First-principles data

Task: estimate the DD-RSH-CAM result for barium replacing indium in zinc-blende InP (remark: a charge may not be stable; this method missed its lab check).
Answer: transition level above valence band (0/-1) 0.70 eV and transition level below conduction band (0/-1) 0.76 eV

Q: What does DD-r2SCAN give for a vacancy of Si in Si2N2O in Cmc21 (net spin 1 μB at charge -1 and 0 μB at charge -2, in a metastable form at charge -2) (remark: one charge is never the lowest (negative U))?
A: The transition level above valence band (-1/-2) is 3.49 eV and the transition level below conduction band (-1/-2) is 4.55 eV.

Task: estimate the r2SCAN with HSE06 band edges result for arsenic replacing oxygen in bixbyite In2O3 in Ia-3 (remark: an unsure finite-size correction; a charge may not be stable; the host's gap may be too narrow; this method missed its lab check).
Answer: transition level above valence band (+5/+4) 1.41 eV, transition level below conduction band (+5/+4) 1.19 eV, transition level above valence band (+4/+3) 1.51 eV and transition level below conduction band (+4/+3) 1.10 eV

Q: What does r2SCAN with HSE06 band edges give for phosphorus replacing oxygen in ferroelectric LiTaO3 (remark: an unsure finite-size correction; the host's gap is unsure; this method missed its lab check)?
A: The transition level above valence band (+7/+5) is 2.71 eV and the transition level below conduction band (+7/+5) is 2.73 eV.

Task: estimate the HSE result for the arsenic-vacancy pair (As_Ge–v_O) in argutite (GeO2) (charge-state-specific ground-state geometry) (remark: its two charges lie on unlike sites or axes; not checked against measurements).
Answer: transition level above valence band (+1/-1) 3.65 eV, pressure coefficient of the transition level's height above the valence band (+1/-1) 8 meV/GPa and pressure coefficient of the transition level's depth below the conduction band (+1/-1) 44 meV/GPa

Task: estimate the HSE result for sodium replacing silicon in zinc-blende GeSi (remark: not converged with the cell's size).
Answer: transition level above valence band (+1/0) 0.35 eV, transition level below conduction band (+1/0) 0.74 eV, transition level above valence band (0/-2) 0.74 eV and transition level below conduction band (0/-2) 0.35 eV

Task: estimate the DD-r2SCAN result for carbon at an interstitial site in w-AlN (total magnetic moment 1 μB for q = -1 and 0 μB for q = -2, metastable configuration at q = -1).
Answer: transition level above valence band (-1/-2) 4.87 eV and transition level below conduction band (-1/-2) 1.78 eV

Q: What does HSE give for platinum replacing silicon in α-quartz SiO2 (total magnetic moment 1 μB for q = -1 and 0 μB for q = -2, metastable configuration at q = -2)?
A: The transition level above valence band (-1/-2) is 5.44 eV and the transition level below conduction band (-1/-2) is 2.38 eV.

Q: What does HSE give for Zn on Cu's site in Cu2O in Pn-3m (remark: spin-orbit coupling matters here, and is left out; a charge may not be stable; this method missed its lab check)?
A: The transition level above valence band (0/-1) is 1.92 eV and the transition level below conduction band (0/-1) is 0.11 eV.

Q: What does HSE give for Mo adatom on free-standing monolayer black phosphorus (remark: the same atoms are lower as another defect; a charge is only barely stable; such values missed their lab check)?
A: The transition level above valence band (+1/0) is 0.08 eV, the transition level below conduction band (+1/0) is 1.52 eV, the transition level relative to the vacuum level (+1/0) is -5.38 eV, the transition level above valence band (0/-1) is 1.51 eV, the transition level below conduction band (0/-1) is 0.09 eV and the transition level relative to the vacuum level (0/-1) is -3.95 eV.

Task: estimate the HSE06 + a hydrogenic model with r2SCAN's band mass result for copper replacing bismuth in alpha-Bi2Te3 (remark: spin-orbit coupling matters here, and is left out; less sure for a partly filled d or f shell; this method missed its lab check).
Answer: transition level above valence band (0/-1) 0.00 eV, transition level below conduction band (0/-1) 0.83 eV, transition level above valence band (-1/-2) 0.00 eV and transition level below conduction band (-1/-2) 0.83 eV

Task: estimate the G0W0 from r2SCAN + r2SCAN relaxation energies result for interstitial Ni in HfO2 in Pca21 (remark: a lower state may be missing; less sure for a partly filled d or f shell; the host's gap may be too narrow; not converged with the cell's size; not checked against measurements).
Answer: transition level above valence band (+1/0) 4.21 eV and transition level above valence band (0/-2) 5.21 eV

Q: What does G0W0 from r2SCAN + r2SCAN relaxation energies give for arsenic at an interstitial site in alpha-Si3N4 in P31c (remark: a lower state may be missing; an unsure finite-size correction; the host's gap may be too narrow; not converged with the cell's size; not checked against measurements)?
A: The transition level above valence band (+3/+2) is 1.00 eV.

Task: estimate the r2SCAN+rVV10 result for V_Mo in free-standing monolayer 2H-MoSe2 (remark: such values missed their lab check).
Answer: transition level above valence band (+1/0) 0.05 eV, transition level below conduction band (+1/0) 1.52 eV, transition level relative to the vacuum level (+1/0) -5.53 eV, transition level above valence band (0/-1) 0.83 eV, transition level below conduction band (0/-1) 0.74 eV and transition level relative to the vacuum level (0/-1) -4.75 eV

Q: What does DD-r2SCAN give for iron replacing aluminum in alpha-Al2O3 (charge-state-specific ground-state geometry) (remark: not checked against measurements)?
A: The transition level above valence band (0/-1) is 5.45 eV, the pressure coefficient of the transition level's height above the valence band (0/-1) is 16 meV/GPa and the pressure coefficient of the transition level's depth below the conduction band (0/-1) is 34 meV/GPa.

Task: estimate the HSE06 + a hydrogenic model with r2SCAN's band mass result for Cl on C's site in 3C-SiC in F-43m.
Answer: transition level above valence band (+1/0) 2.19 eV and transition level below conduction band (+1/0) 0.04 eV

Q: What does DD-RSH-CAM give for arsenic replacing tellurium in 2H-MoTe2 in P63/mmc (remark: may be too deep; this method missed its lab check)?
A: The transition level above valence band (0/-1) is 0.28 eV and the transition level below conduction band (0/-1) is 0.86 eV.

Task: estimate the HSE result for ruthenium at an interstitial site in orthorhombic GeAsSe in Pnna (remark: a lower state may be missing; less sure for a partly filled d or f shell; a charge may not be stable; this method missed its lab check).
Answer: transition level above valence band (+2/+1) 0.71 eV, transition level below conduction band (+2/+1) 1.60 eV, transition level above valence band (+1/0) 0.89 eV and transition level below conduction band (+1/0) 1.42 eV

Task: estimate the HSE result for interstitial O in amorphous InGaZnO4 of low density (4.75 g/cm³) (at a site where it rests at charge 0 as a peroxide ion, with O bonded to Zn at 1.96 Å, Ga at 2.13 Å, and O bonded to Zn at 2.02 Å, In at 2.16 Å) (remark: a learned potential made the glass; not checked against measurements, and a related check on crystals missed; one site in one model).
Answer: transition level above valence band (0/-2) 1.75 eV

Q: What does HSE give for W-site Ge in free-standing 2H-WS2 single layer (remark: such values missed their lab check)?
A: The transition level above valence band (-1/-2) is 2.10 eV, the transition level below conduction band (-1/-2) is 0.27 eV and the transition level relative to the vacuum level (-1/-2) is -4.02 eV.

Q: What does G0W0 from r2SCAN + r2SCAN relaxation energies give for cobalt at an interstitial site in monoclinic YAl3N4 in Cm (alloy with ordered site occupancies) (remark: a lower state may be missing; less sure for a partly filled d or f shell; the host's gap may be too narrow; not converged with the cell's size; not checked against measurements)?
A: The transition level above valence band (0/-1) is 3.38 eV.

Q: What does HSE give for tin replacing antimony in zinc-blende InSb (remark: an unsure finite-size correction; spin-orbit coupling matters here, and is left out; may be too deep; this method missed its lab check)?
A: The transition level above valence band (0/-1) is 0.10 eV and the transition level below conduction band (0/-1) is 0.27 eV.

Task: estimate the HISS result for the cadmium-vacancy pair (Cd_Ga–v_N) in wurtzite GaN in P63mc (total magnetic moment 0 μB for q = +2 and 1 μB for q = +1) (remark: one charge is never the lowest (negative U); this method missed its lab check).
Answer: transition level above valence band (+2/+1) 1.12 eV and transition level below conduction band (+2/+1) 2.94 eV

Task: estimate the HSE06 on r2SCAN geometries result for Zn interstitial in a-AlN (average of the lowest-energy sites of the cells) (remark: not checked against measurements; a learned potential made the glass).
Answer: transition level above valence band (+2/0) 1.94 eV